First-principles data

PBE gives a Ru2PtNi(010) slab [C2/m, monoclinic] (6.7 Å film) a mean distance to the nearest neighbour of 2.537 Å, a distance between the film's outermost nuclei of 5.299 Å and a shortest distance between two atoms of 2.509 Å.

PBEsol gives a (110) thin film of SrS (about 8 Å thick, with Ca for the outermost Sr) a mean distance to the nearest neighbour of 2.774 Å, a height between the outermost atoms of 6.139 Å and a distance from a replaced site to the nearest atom of the rest of the film of 2.710 Å.

PBEsol gives an InBP2(11-20) slab [R3m, rhombohedral] (7.3 Å film) a mean distance to the nearest neighbour of 2.082 Å, a distance between the film's outermost nuclei of 6.537 Å and a shortest distance between two atoms of 1.916 Å.

PBEsol predicts that an ordered Ga0.75Al0.25P0.25As0.75(11-20) slab [R3m, rhombohedral] (4.0 Å film) has a mean distance to the nearest neighbour of 2.361 Å, a distance between the film's outermost nuclei of 2.577 Å and a shortest distance between two atoms of 2.289 Å.

PBEsol gives a MnCoNi2(110) slab [Pmmm, orthorhombic] (8.1 Å film) (remark: not the ground state) a mean distance to the nearest neighbour of 2.401 Å, a distance between the film's outermost nuclei of 6.596 Å and a shortest distance between two atoms of 2.381 Å.

LDA gives an ordered W0.5Mo0.5N(11-20) slab [P3m1, trigonal] (5.8 Å film) a mean distance to the nearest neighbour of 1.934 Å, a distance between the film's outermost nuclei of 4.581 Å and a shortest distance between two atoms of 1.897 Å.

PBE gives a CdSb-type ZnSb(010) slab (7.8 Å film) a mean distance to the nearest neighbour of 2.659 Å, a distance between the film's outermost nuclei of 5.885 Å and a shortest distance between two atoms of 2.605 Å.

PBE+D3(BJ) predicts that an isolated sheet of 2H-LaBr2 [P6_3/mmc, hexagonal] (1 layer) has a mean distance to the nearest neighbour of 3.040 Å, a height between the outermost atoms of 3.852 Å and a lattice constant a of 4.074 Å.

PBE+D3(BJ) gives an isolated sheet of BiSb3Se2Te4 [Cm, monoclinic] (1 layer) a mean distance to the nearest neighbour of 2.981 Å, a height between the outermost atoms of 7.152 Å, a lattice constant a of 4.189 Å and a lattice constant b of 7.265 Å.

PBE predicts that a SrPtIn2(001) slab [Cmcm, orthorhombic] (12.0 Å film) has a mean distance to the nearest neighbour of 2.886 Å, a distance between the film's outermost nuclei of 11.11 Å and a shortest distance between two atoms of 2.779 Å.

PBE predicts that a FeSb2(010) slab [Pnnm, orthorhombic] (6.5 Å film) has a mean distance to the nearest neighbour of 2.552 Å, a distance between the film's outermost nuclei of 5.272 Å and a shortest distance between two atoms of 2.542 Å.

PBEsol gives a (110) film of NiPt (about 8 Å thick ({100} on the underlying cubic axes), with Cu for the outermost Pt) a mean distance to the nearest neighbour of 2.471 Å, a height between the outermost atoms of 5.389 Å and a distance from a replaced site to the nearest atom of the rest of the film of 2.497 Å.